Calculated properties

At the MS-B86bl level, AuMoZr₂ (Fm3̄m) shows a formation energy of -0.32 eV/atom.
According to SCAN+rVV10, CdBaSe₂O₆ (R3̄) has a formation energy of -1.65 eV/atom.